a single Si adatom on Mo(110) | r2SCAN+rVV10 | d_TS(ad–Mo), shortest, lowest-barrier hop 2.41 Å | height above the topmost atom of the clean surface at the saddle point of the lowest-barrier hop 1.89 Å | Bader charge at the saddle point of the lowest-barrier hop -0.25 e | Hirshfeld spin moment (absolute value) of the diffusing adatom at the top of the lowest hopping barrier 0.00 Bohr magnetons